Calculations on an Au-on-Al substitution ($\mathrm{Au_{Al}}$) in 2H-aluminum nitride (q = -2, defect density 1×10²⁰ cm⁻³, without phonon-carrier scattering) with HSE06 (partly with r2SCAN force constants) + T-matrix and Boltzmann transport (remark: the same calculation in r2SCAN missed its lab check on dopants that give free carriers; the defect's scattering is probably a little low; from a small supercell, whose images affect the defect strongly) yield an average inverse relaxation time for phonon-defect scattering at 2 THz (force-constant change ΔK only) of 0.82 ns⁻¹, an average inverse relaxation time for phonon-defect scattering at 3 THz (force-constant change ΔK only) of 250 ns⁻¹, an average inverse relaxation time for phonon-defect scattering at 4 THz (force-constant change ΔK only) of 23 ns⁻¹, an average inverse relaxation time for phonon-defect scattering at 6 THz (force-constant change ΔK only) of 84 ns⁻¹, an average inverse relaxation time for phonon-defect scattering at 8 THz (force-constant change ΔK only) of 150 ns⁻¹ and an average inverse relaxation time for phonon-defect scattering at 12 THz (force-constant change ΔK only) of 150 ns⁻¹.

With HSE06 (partly with r2SCAN force constants) + T-matrix and Boltzmann transport, we obtain for a F-on-C substitution ($\mathrm{F_{C}}$) in 4H-silicon carbide [No. 186] (4H, C(h) site, q = +1, F off-site after relaxation, no phonon-carrier scattering, n$_{def}$ = 1e20 cm⁻³) (remark: the same calculation in r2SCAN missed its lab check on dopants that give free carriers; the defect's scattering is probably a little low; from a small supercell, whose images affect the defect strongly) an average inverse relaxation time for phonon-defect scattering at 2 THz (force-constant change ΔK only) of 0.99 ns⁻¹, an average inverse relaxation time for phonon-defect scattering at 3 THz (force-constant change ΔK only) of 7.1 ns⁻¹, an average inverse relaxation time for phonon-defect scattering at 4 THz (force-constant change ΔK only) of 42 ns⁻¹, an average inverse relaxation time for phonon-defect scattering at 6 THz (force-constant change ΔK only) of 200 ns⁻¹, an average inverse relaxation time for phonon-defect scattering at 8 THz (force-constant change ΔK only) of 110 ns⁻¹ and an average inverse relaxation time for phonon-defect scattering at 12 THz (force-constant change ΔK only) of 95 ns⁻¹.

Calculations on a B-on-Sn substitution ($\mathrm{B_{Sn}}$) in rutile stannic oxide (1×10²⁰ cm⁻³ defects in the -1 charge state, B displaced on relaxation into an interstitial–vacancy-like pair, without phonon–carrier scattering) with r2SCAN + T-matrix and Boltzmann transport (remark: this method missed its lab check on dopants that give free carriers; the defect's scattering is probably a little low) yield an average inverse relaxation time for phonon-defect scattering at 1.5 THz (force-constant change ΔK only) of 4.1 ns⁻¹, an average inverse relaxation time for phonon-defect scattering at 2 THz (force-constant change ΔK only) of 17 ns⁻¹, an average inverse relaxation time for phonon-defect scattering at 3 THz (force-constant change ΔK only) of 120 ns⁻¹, an average inverse relaxation time for phonon-defect scattering at 4 THz (force-constant change ΔK only) of 130 ns⁻¹, an average inverse relaxation time for phonon-defect scattering at 6 THz (force-constant change ΔK only) of 170 ns⁻¹ and an average inverse relaxation time for phonon-defect scattering at 8 THz (force-constant change ΔK only) of 120 ns⁻¹.

With HSE06 (partly with r2SCAN force constants) + T-matrix and Boltzmann transport, we obtain for an As-on-P substitution ($\mathrm{As_{P}}$) in zinc-blende boron phosphide (neutral charge state, defect density 1×10²⁰ cm⁻³) (remark: the same calculation in r2SCAN missed its lab check) an average inverse relaxation time for phonon-defect scattering at 1.5 THz (force-constant change ΔK only) of 0.00039 ns⁻¹, an average inverse relaxation time for phonon-defect scattering at 2 THz (force-constant change ΔK only) of 0.0013 ns⁻¹, an average inverse relaxation time for phonon-defect scattering at 3 THz (force-constant change ΔK only) of 0.0074 ns⁻¹, an average inverse relaxation time for phonon-defect scattering at 4 THz (force-constant change ΔK only) of 0.031 ns⁻¹, an average inverse relaxation time for phonon-defect scattering at 6 THz (force-constant change ΔK only) of 0.42 ns⁻¹ and an average inverse relaxation time for phonon-defect scattering at 8 THz (force-constant change ΔK only) of 3.0 ns⁻¹.

With PBEsol (partly with r2SCAN force constants) + T-matrix and Boltzmann transport, we obtain for a Ge-on-In substitution ($\mathrm{Ge_{In}}$) in indium gallium zinc oxide [No. 160] (ordered model, q = +1, n$_{def}$ = 1×10²⁰ cm⁻³, without phonon-carrier scattering) (remark: the same calculation in r2SCAN missed its lab check on dopants that give free carriers; the defect's scattering is probably a little low; the real, disordered material conducts heat much less well) an average inverse relaxation time for phonon-defect scattering at 0.5 THz (force-constant change ΔK only) of 0.0066 ns⁻¹, an average inverse relaxation time for phonon-defect scattering at 1 THz (force-constant change ΔK only) of 0.089 ns⁻¹, an average inverse relaxation time for phonon-defect scattering at 1.5 THz (force-constant change ΔK only) of 0.41 ns⁻¹, an average inverse relaxation time for phonon-defect scattering at 2 THz (force-constant change ΔK only) of 1.2 ns⁻¹, an average inverse relaxation time for phonon-defect scattering at 3 THz (force-constant change ΔK only) of 21 ns⁻¹ and an average inverse relaxation time for phonon-defect scattering at 4 THz (force-constant change ΔK only) of 41 ns⁻¹.

Calculations on Cl on As's site in zinc-blende GaAs [F-43m] (neutral, Cl relaxed off the site, 1e20 defects/cm³) with PBEsol (partly with r2SCAN force constants) + T-matrix and Boltzmann transport (remark: the same calculation in r2SCAN missed its lab check; rough, as an atom is too loosely held to be harmonic) yield an average inverse relaxation time for phonon-defect scattering at 0.5 THz (force-constant change ΔK only) of 0.95 ns⁻¹, an average inverse relaxation time for phonon-defect scattering at 1 THz (force-constant change ΔK only) of 120 ns⁻¹, an average inverse relaxation time for phonon-defect scattering at 1.5 THz (force-constant change ΔK only) of 140 ns⁻¹, an average inverse relaxation time for phonon-defect scattering at 2 THz (force-constant change ΔK only) of 76 ns⁻¹, an average inverse relaxation time for phonon-defect scattering at 3 THz (force-constant change ΔK only) of 69 ns⁻¹ and an average inverse relaxation time for phonon-defect scattering at 4 THz (force-constant change ΔK only) of 230 ns⁻¹.

With HSE06 (partly with r2SCAN force constants) + T-matrix and Boltzmann transport, we obtain for an As-on-Al substitution ($\mathrm{As_{Al}}$) in aluminum antimonide [No. 216] (neutral charge state, defect density 1×10²⁰ cm⁻³) (remark: the same calculation in r2SCAN missed its lab check; from a small supercell, whose images affect the defect strongly) an average inverse relaxation time for phonon-defect scattering at 0.5 THz (force-constant change ΔK only) of 0.45 ns⁻¹, an average inverse relaxation time for phonon-defect scattering at 1 THz (force-constant change ΔK only) of 16 ns⁻¹, an average inverse relaxation time for phonon-defect scattering at 1.5 THz (force-constant change ΔK only) of 170 ns⁻¹, an average inverse relaxation time for phonon-defect scattering at 2 THz (force-constant change ΔK only) of 75 ns⁻¹ and an average inverse relaxation time for phonon-defect scattering at 3 THz (force-constant change ΔK only) of 47 ns⁻¹.

With r2SCAN + T-matrix and Boltzmann transport, we obtain for a Mo-on-Ga substitution ($\mathrm{Mo_{Ga}}$) in α-gallium(III) oxide [No. 167] (q = +3, defect density 1×10²⁰ cm⁻³, without phonon-carrier scattering) (remark: this method missed its lab check on dopants that give free carriers; the defect's scattering is probably a little low; the change in the bonds probably reaches beyond the atoms calculated) an average inverse relaxation time for phonon-defect scattering at 1.5 THz (force-constant change ΔK only) of 4.0 ns⁻¹, an average inverse relaxation time for phonon-defect scattering at 2 THz (force-constant change ΔK only) of 17 ns⁻¹, an average inverse relaxation time for phonon-defect scattering at 3 THz (force-constant change ΔK only) of 140 ns⁻¹, an average inverse relaxation time for phonon-defect scattering at 4 THz (force-constant change ΔK only) of 120 ns⁻¹, an average inverse relaxation time for phonon-defect scattering at 6 THz (force-constant change ΔK only) of 130 ns⁻¹ and an average inverse relaxation time for phonon-defect scattering at 8 THz (force-constant change ΔK only) of 140 ns⁻¹.

With HSE06 (partly with r2SCAN force constants) + T-matrix and Boltzmann transport, we obtain for a Mo-on-Ga substitution ($\mathrm{Mo_{Ga}}$) in zinc-blende gallium(III) phosphide (defect conc. 1E20/cm3, q = +1, 2 unpaired e⁻, excl. free-carrier scattering) (remark: the same calculation in r2SCAN missed its lab check on dopants that give free carriers; the defect's scattering is probably a little low; leaves out scattering by the defect's spin or reorientation; from a small supercell, whose images affect the defect strongly) an average inverse relaxation time for phonon-defect scattering at 0.5 THz (force-constant change ΔK only) of 0.0062 ns⁻¹, an average inverse relaxation time for phonon-defect scattering at 1 THz (force-constant change ΔK only) of 0.11 ns⁻¹, an average inverse relaxation time for phonon-defect scattering at 1.5 THz (force-constant change ΔK only) of 0.73 ns⁻¹, an average inverse relaxation time for phonon-defect scattering at 2 THz (force-constant change ΔK only) of 3.0 ns⁻¹ and an average inverse relaxation time for phonon-defect scattering at 3 THz (force-constant change ΔK only) of 26 ns⁻¹.

With r2SCAN + T-matrix and Boltzmann transport, we obtain for a substitutional Ge atom ($\mathrm{Ge_{C}}$) in carbon [No. 227] (neutral charge state, defect density 1×10²⁰ cm⁻³) (remark: this method missed its lab check) an average inverse relaxation time for phonon-defect scattering at 4 THz (force-constant change ΔK only) of 0.068 ns⁻¹, an average inverse relaxation time for phonon-defect scattering at 6 THz (force-constant change ΔK only) of 0.36 ns⁻¹, an average inverse relaxation time for phonon-defect scattering at 8 THz (force-constant change ΔK only) of 1.3 ns⁻¹, an average inverse relaxation time for phonon-defect scattering at 12 THz (force-constant change ΔK only) of 9.3 ns⁻¹, an average inverse relaxation time for phonon-defect scattering at 16 THz (force-constant change ΔK only) of 70 ns⁻¹ and an average inverse relaxation time for phonon-defect scattering at 24 THz (force-constant change ΔK only) of 71 ns⁻¹.

Calculations on a Na-on-Zn substitution ($\mathrm{Na_{Zn}}$) in wurtzite zinc(II) oxide (q = -1, defect density 1×10²⁰ cm⁻³, without phonon-carrier scattering) with r2SCAN + T-matrix and Boltzmann transport (remark: this method missed its lab check on dopants that give free carriers; the defect's scattering is probably a little low; the longest shear waves are probably too slow) yield an average inverse relaxation time for phonon-defect scattering at 0.5 THz (force-constant change ΔK only) of 0.036 ns⁻¹ and an average inverse relaxation time for phonon-defect scattering at 1 THz (force-constant change ΔK only) of 0.44 ns⁻¹.

Calculations on a B-on-Zr substitution ($\mathrm{B_{Zr}}$) in monoclinic zirconium dioxide [No. 14] (1×10²⁰ cm⁻³ defects in the -1 charge state, B displaced on relaxation into an interstitial–vacancy-like pair, without phonon–carrier scattering) with HSE06 (partly with r2SCAN force constants) + T-matrix and Boltzmann transport (remark: the same calculation in r2SCAN missed its lab check on dopants that give free carriers; the defect's scattering is probably a little low; the host's anharmonic force constants fit less well than usual) yield an average inverse relaxation time for phonon-defect scattering at 1.5 THz (force-constant change ΔK only) of 7.4 ns⁻¹, an average inverse relaxation time for phonon-defect scattering at 2 THz (force-constant change ΔK only) of 29 ns⁻¹, an average inverse relaxation time for phonon-defect scattering at 3 THz (force-constant change ΔK only) of 140 ns⁻¹, an average inverse relaxation time for phonon-defect scattering at 4 THz (force-constant change ΔK only) of 150 ns⁻¹, an average inverse relaxation time for phonon-defect scattering at 6 THz (force-constant change ΔK only) of 160 ns⁻¹ and an average inverse relaxation time for phonon-defect scattering at 8 THz (force-constant change ΔK only) of 200 ns⁻¹.